First-principles data

| Crystal | Symmetry | System | Functional | Remark | Result |
|---|---|---|---|---|---|
| HfZrO4 | Pc | Sc on Hf's site next to Ti on Hf's site, polar orthorhombic phase, Hf and Zr in alternate (001) planes, charge 0, spin 1/2, about C1 symmetry, nucleus: Zr with 7 O at 2.03 to 2.26 Å, 3.16 Å from the atom with the most spin | DD-PBE0 on HSE06 geometries | not checked against measurements; a lower, rearranged state exists | C_Q(⁹¹Zr) -36.0 MHz |
| cyclo[CH2CH2CH2CH2CH2] adsorbed on Al-terminated NiAl(100) | - | - | r²SCAN+rVV10//rev-vdW-DF2 | the same calculation in rev-vdW-DF2 missed its lab check | surface binding energy of the adsorbate, E_b (negative if bound) -0.39 eV; E_form using CH4 gas and H2 gas as references 3.54 eV |
| (001) SnF4 surface | - | reaction Sn(CH3COO)3* + F* → Sn vacancy + SnF(CH3COO)3(g) at a top Sn atom (originally bonded to 6 F), 1.65 nm² surface cell | r²SCAN+rVV10 | not checked against measurements | ΔE_des of the etch product 3.98 eV |
| clean In0.5Ga0.5As(110) surface | - | surface Ga atom (bonded to 3 As, and to Cl of the adsorbate; 0.4 Å below the adsorbate-free surface's top heavy atom) beside reacted SiCl4 (split into Cl3Si (on As) and Cl (on Ga)), adsorbate coverage of 0.69 per nm² | r²SCAN ΔSCF on r²SCAN+rVV10 geometries | its lab check passed, but had no case like this; the alloy is an ordered stand-in; other products may be lower | ΔE_B(Ga 2p3/2) relative to the substrate line 0.13 eV; Ga 2p3/2 initial-state shift vs. the substrate line -0.21 eV; screening component of the substrate-referenced gallium 2p3/2 binding-energy shift 0.34 eV |
| HBr/Ge(100) at a coverage of 0.8 HBr per nm² (starting from the clean p(2×2) buckled-dimer surface) | - | recoil ejection of Br from the surface, 1.28 nm² slab at 0 K, outermost Br with 1 bond to substrate Ge, launched at 3.839 eV along the outward normal, single run | r²SCAN molecular dynamics | - | Br restoring force (t = 18.39 fs) 1.87 eV/Å; Br restoring force (t = 38.19 fs) 1.67 eV/Å; Br restoring force (t = 60.19 fs) 1.33 eV/Å; Br restoring force (t = 90.99 fs) 0.95 eV/Å; Br restoring force (t = 126.19 fs) 0.39 eV/Å |
| amorphous In-Ga mixed oxide with a molar In-to-Ga ratio of 1:1 | - | In atom (bonded to 6 O at 2.07 to 2.32 Å), sample 5, generated by quenching, no defect introduced | r²SCAN with semicore states | such values missed their lab check, which had only other elements; a learned potential made the glass | ¹¹⁵In C_Q -298 MHz |
| Ge4Se3S | P-1 | Cu on Ge's site, an ordered alloy, on the 2i site with 1 S + 2 Se neighbours at a mean 2.53 Å | HSE06 | may be too deep; less sure for a partly filled d or f shell; this method missed its lab check | transition level ε(0/−) measured from the VBM 0.09 eV |
| a-InGaZnO (In:Ga:Zn = 5:1:3) | - | Zn atom (neighbours O at 1.93, 1.94 and 1.96 Å; H at 1.70 Å; nearest metal In at 2.96 Å; 1.7 Å from the defect) at interstitial H (charge -1; as H on metal; nearest metals Zn at 1.7 Å, In at 1.9 Å, Zn at 2.5 Å, Ga at 2.9 Å and In at 3.2 Å) | r²SCAN ΔSCF | not checked against measurements; a learned potential made the glass; usually not the lowest form at this charge; without the cell's charged background, about 0.2 eV higher per unit of positive charge | Zn 2p XPS binding energy shift vs. the mean over Zn atoms in the defect-free film 0.17 eV |
| cubic BN (F-43m) doped with Ge on 6.25% of the N sites (5.3×10²¹ cm⁻³) | - | non-SOC calculation, ordered array of charge-neutral dopants, undoped r2SCAN cell parameters, dopant point group -43m | LAK on r²SCAN geometries | not checked against measurements; another form is close in energy, and other methods may prefer it; its carriers are neither clearly free nor bound | M_tot per dopant 1 μB; atom-resolved magnetic moment M(Ge) 0.33 μB; magnetic moment on the atoms neighboring Ge 0.24 μB |
| zinc-blende gallium arsenide | - | Sn_As, net spin moment: 1 μB for charge 0, 0 μB for charge -1 | DD-r²SCAN | such barriers missed their lab check, and real ones can be far lower | electron capture barrier E_b (classical, CCD, initial charge state q = 0) 0.84 eV |
| aminated monoclinic HfO2(001) with surface densities of 3.8 bridging NH2/nm² and 3.8 bridging OH/nm² | - | band of the O-H stretch of hydrogen-bonded OH bonded to two Hf and Mo (one mode per cell) at the reacting site after the step N-H* + MoO2Cl2 → N-MoO2Cl* + HCl, cell area 1.1 nm² | rev-vdW-DF2 | not checked against measurements; the product may have lower forms | IR intensity per cell with the field normal to the surface 3.1 km/mol |
| single Ti atom adsorbed on Pt(111) at a biaxial strain of −1.5% | - | - | RPBE | not checked against measurements | E_a for hopping along the fast-diffusion direction 0.210 eV |
| Si-N cleavage reaction in the SiN_x wet etch by aqueous HF (model cluster SiF3-NHSiF3) | - | microsolvated by 3 extra waters, 1 mol/L etchant, associative route | ωB97M-V/C-PCM//B3LYP-D4 | this method missed its lab check; in ωB97M-V/SMD it lies below a neighboring minimum, so is no barrier from that side | Gibbs energy ΔG of transition state 3 (hydrogen transfer step) with respect to infinitely separated reactants at 25 °C 14.8 kJ mol⁻¹ |
| low-cristobalite SiO2(101) (single-silanol coverage: 4.9 nm⁻²) | - | band of the bend of CH bonded to two C and Ru (mixed with the C-C stretch of CH bonded to two C and Ru; the 3rd highest in wavenumber of 6 such; 2 modes per cell) at the reacting site before the step O-Ru(C5H5)(CO)2* + H2O → O-Ru(OH)(CO)2* + CpH (earlier: RuCpEt(CO)2 binds at O-H and loses Et as C2H6), cell area 1.6 nm² | r²SCAN+rVV10 | not checked against measurements | IR intensity per cell with the field normal to the surface 4.3 km/mol |
| C | Fd-3m | Be on C's site next to Si on C's site, charge -1, spin 1/2, about C3v symmetry, nucleus: C with 3 C at 1.52 Å and 1 Si at 1.75 Å, 1.75 Å from the atom with the most spin, mean of 3 alike | r²SCAN on HSE06 geometries | - | net unpaired spin inside the atomic Voronoi polyhedron 0.017 electrons |
| zinc-blende SiGe | - | Hg_Si, an ordered alloy, charge +1, spin 3/2, about Td symmetry, nucleus: Si with 4 Ge at 2.38 to 2.40 Å, 3.96 Å from the atom with the most spin, mean of 12 alike | r²SCAN on HSE06 geometries | the ground state is unsure; probably depends on the cell's size; sensitive to the k-mesh; the isotropic part lacks core polarization | isotropic hyperfine constant a(²⁹Si) -1.73 MHz; ²⁹Si anisotropic hyperfine parameter b (with A∥ = a + 2b) -1.12 MHz |
| initially bare cubic TaN(100), after adsorbing 20.8 O per nm² | - | removal of one surface atom as Ta(g), 0.77 nm² cell | rev-vdW-DF2//r²SCAN+rVV10 | not checked against measurements; a rebuilt layer, which a real surface needn't reach; an upper bound; r2SCAN+rVV10's magnetism here may be an artefact; the slab may be too thin; the starting surface has a lower form | removal energy at the easiest site found, with any ligands taken from the surface 10.95 eV |
| Pt diffusion along the coincidence interface of Ru(0001) with Ti-terminated TiN(111) | - | 16:13 coincidence cell, rotation angle 13.9°, TiN strained by 0.3% and 0.3% | r2SCAN | this method missed its lab check; an idealized interface | segregation energy referenced to the solute's lowest-energy site in bulk Ru (negative values favor segregation) -0.69 eV |
| wurtzite gallium nitride | - | Li_Ga-Al_Ga complex, -1 charge state, S = 1/2, symmetry close to C1 | HSE06 | - | net spin magnetization summed over all Al sites 0.00 electrons; net spin magnetization summed over all Ga sites -0.02 electrons; net spin magnetization summed over all Li sites 0.02 electrons; net spin magnetization summed over all N sites 1.00 electrons |
| N-adsorbed Rh(100) (θ = 13.9 N/nm², initially adsorbate-free surface) | - | reaction 1/2 N2(g) → N(surface), 1.15 nm² surface cell | rev-vdW-DF2//r²SCAN+rVV10 | r2SCAN+rVV10 missed its lab check; a rebuilt layer, which a real surface needn't reach; r2SCAN+rVV10's magnetism here may be an artefact | integral reaction energy at this coverage, averaged from zero coverage 0.15 eV; mean differential reaction energy over the coverage step from 10.5 per nm² to this coverage 0.83 eV |
| Si(100)-(2×1)-H with singly H-terminated dimer atoms | - | reaction Si-H* + Sb(NMe2)3 → Si-Sb(NMe2)2* + HNMe2 (ligand exchange on a hydrogen-ended surface), 1.18 nm² surface cell | transition-state theory on ωB97M-V//r²SCAN+rVV10 | not checked against measurements | base-10 logarithm of the rate constant (s⁻¹) at 100 °C, with the adsorbed state as the initial state 2.5; base-10 logarithm of the rate constant (s⁻¹) at 200 °C, with the adsorbed state as the initial state 4.6; base-10 logarithm of the rate constant (s⁻¹) at 300 °C, with the adsorbed state as the initial state 6.0; base-10 logarithm of the rate constant (s⁻¹) at 400 °C, with the adsorbed state as the initial state 7.0 |
| restructured, hydroxylated h-La2O3(0001) surface bearing OH, after uptake of 6.7 HCl molecules per nm² | - | 1.20 nm² surface cell | r²SCAN+rVV10 | a rebuilt layer, which a real surface needn't reach | number of severed backbonds in the slab cell 28 |
| Ar (one atom) on suspended graphene containing a divacancy | - | in the van der Waals well | r²SCAN+rVV10 | - | distance from the midplane of the sheet 3.14 Å; lateral offset from the center of the defect 0.03 Å; AIM atomic charge q(Ar) -0.01 e; shortest distance between the guest Ar and the C atoms of the sheet 3.59 Å; maximum displacement d_max of any atom in the sheet 0.01 Å; net spin magnetic moment μ_s 0.00 μB |
| surface reaction Al(CH3)2ClF_ads → Al(CH3)ClF_ads + CH3_ads at the Al/Ru-terminated (110) surface of RuAl | - | - | harmonic transition-state theory on optB88-vdW//rev-vdW-DF2 | the same calculation in rev-vdW-DF2 missed its lab check on barriers; the barrier may be too low, as DFT didn't follow the whole path | common logarithm of the rate constant of the back reaction in s⁻¹ per site, at 300 °C and unit coverages 5.7 |
| Al-for-Ti substitution in amorphous Ti35Al15N50 | - | unweighted average over sites | PBEsol on r²SCAN geometries | not checked against measurements; a learned potential made the glass; sites were chosen for an easy hop of the host's atom | defect-pair binding energy with a neighbouring V_Ti (positive: attractive, negative: repulsive) -0.01 eV; vacancy-hop activation energy relative to Ti self-diffusion (migration barrier difference minus binding energy) -0.37 eV |
| a-InGaZnO (In:Ga:Zn = 1:2:1) | - | O atom (bonded to 2 Ga and 1 Zn; 2.76 Å from the defect) at an O vacancy holding one H (charge -1; as H on metal; the missing O was bonded to 1 In, 1 Ga and 1 Zn; nearest metals In at 1.6 Å, Zn at 1.9 Å, Ga at 2.1 Å, Ga at 3.1 Å and Ga at 3.3 Å) | r2SCAN | not checked against measurements; a learned potential made the glass; it may ionize in a larger cell; metals trap two of the electrons, and in HSE06 such forms are almost never as stable as charge +1; includes a lasting rearrangement of the glass; without the cell's charged background, about 0.2 eV higher per unit of positive charge; with the core hole its sign may differ | initial-state O 1s core-level binding energy shift relative to the O average in the defect-free film 0.24 eV; initial-state contribution to the O 1s binding energy shift, referenced to the same atom with no defect present 0.08 eV |
| near-interface Ga vacancy in a pseudomorphic Al0.25Ga0.75N/GaN(0001) heterostructure | - | 1.6 Å into GaN from interface 2, N-polarity (000-1) face of GaN touching Al0.25Ga0.75N, 4 bonds to N | HSE06 | one site in one model; a metastable level; the defect moves or rebonds away from this site; this method missed its lab check | trap energy E_T − E_V for the +3/+2 transition, with respect to the GaN valence band 1.00 eV; E_CBM(GaN) − ε(+3/+2) 2.21 eV; trap energy E_T − E_V for the +3/+2 transition, with respect to the Al0.25Ga0.75N valence band 1.20 eV; E_CBM(Al0.25Ga0.75N) − ε(+3/+2) 2.52 eV |
| W_Si at the (211) twin boundary in C11b MoSi2 | - | areal solute density 1/0.85 nm⁻² | r2SCAN | not checked against measurements | Rice-Wang change in work of separation per solute atom, solute at its most stable site on either fracture surface (negative if embrittling) 0.49 eV; ΔW_sep per unit area with the solute on its preferred fracture surface, at the most stable site 0.09 J m⁻²; surface segregation energy from a substitutional site in bulk MoSi2, solute at its most stable site on either fracture surface (negative if bound) -2.43 eV |
| CuInP2S6-type monolayer of CuBiP2Se6 at the transition state of uniform reversal with its dipole opposite to the polar form's | - | dipole pointing up, out-of-plane field D/ε0, positive pointing up, clamped ions | r²SCAN+rVV10 | not checked against measurements | energy relative to its polar form at 2 V/nm 91.55 meV per 10-atom cell |
| polar α-In2Se3-type monolayer In2Te3 covered with a monolayer of SnS2 | - | 2×2 top layer, 30° interlayer rotation, √3×√3 polar bottom layer strained to fit, its intrinsic dipole pointing away from SnS2 above its sixfold side | optB86b-vdW | not checked against measurements; rough, as the gap is nearly or fully closed | VBM energy difference ΔE_VBM (SnS2 minus polar layer) -1.378 eV; valence-band maximum (VBM) energy of SnS2 aligned to the vacuum beneath the polar layer -5.932 eV; E_CBM(SnS2) − E_CBM(polar layer) -0.463 eV; SnS2 CBM referenced to the vacuum level on the polar-layer side -4.475 eV |
| zinc telluride | F-43m | Sb_Zn, q = +1 | HSE06 (partly with r²SCAN force constants) + T-matrix | not checked against measurements; the defect's scattering is probably a little low; a charged defect's resonance can depend on the cell's size; from a small supercell, whose images affect the defect strongly | lowest phonon scattering resonance frequency (sharp or broad) from phase-shift analysis 1.0 THz |
| amorphous In-Zn mixed oxide with a molar In-to-Zn ratio of 1:1 | - | O atom (bonded to 1 In and 3 Zn; 2.90 Å from the defect) at an O vacancy (charge +2; the missing O was bonded to 1 In and 2 Zn; nearest metals Zn at 2.0 Å, In at 2.1 Å, Zn at 2.4 Å, Zn at 3.4 Å and Zn at 3.4 Å) | r2SCAN | not checked against measurements; a learned potential made the glass; includes a lasting rearrangement of the glass; without the cell's charged background, about 0.2 eV higher per unit of positive charge; with the core hole its sign may differ | initial-state O 1s core-level binding energy shift relative to the O average in the defect-free film 0.25 eV; initial-state contribution to the O 1s binding energy shift, referenced to the same atom with no defect present 0.34 eV |